We ran HSE06 on the (001) surface of NbMo2 in I4/mmm (4.8 Å film) and found that its work function is 3.46 eV.
When cubic Ni3Sb (111) in Pm-3m (8.5 Å film) is calculated with r2SCAN, the work function is 4.62 eV.